Task: estimate the r2SCAN result for InGaAsP (space group R3m).
Answer: Young's modulus 98 GPa